DFT results

When an Ag atom dissolved interstitially in amorphous Si2N2O (charge +1, mean over cells) is calculated with r²SCAN (remark: a learned potential made the glass), the Bader charge of silver (Ag) at the saddle point of the diffusion hop is 0.55 e, the total spin magnetic moment at the top of the migration barrier is 0.0 μ_B, the distance from Ag to its nearest atom at the transition state of migration is 2.15 Å and the deformation energy of the glass at the diffusion transition state is 1.38 eV.

When silver diffusing by the vacancy mechanism in NiSi2 (Fm-3m) (starting from Ag on Ni's site and a vacancy of Ni, whose lowest pair has Ag moved to Si's site) is calculated with r²SCAN, the silver Bader net charge in the minimum-energy state is -0.17 e, the local magnetic moment on Ag in the most stable configuration is 0 μ_B, the ΔV_rel (ground state) is 6.0 Å³, the shortest Ag-Si distance in the lowest-energy state is 2.52 Å and the shortest Ag-Ni distance in the lowest-energy state is 2.58 Å.

When an Ag atom dissolved interstitially in amorphous La2Si2O7 (charge 0, mean over cells) is calculated with r²SCAN (remark: a learned potential made the glass), the atoms-in-molecules charge of Ag in the pre-migration state is 0.14 e, the net spin moment at the initial site of the migration path is 1 μ_B, the nearest-neighbor distance of Ag in the initial state of migration is 2.35 Å and the strain energy of the glass in the initial state of migration is 0.24 eV.